Within GGA-PBEsol, Pb7SnRu in P-6, no. 174 (remark: doubtful: the cell and its end members may not have kept one structure) is found to have a ΔH_mix relative to RuSn8 (P-62m) and RuPb8 (P-62m) of 22.39 meV atom⁻¹.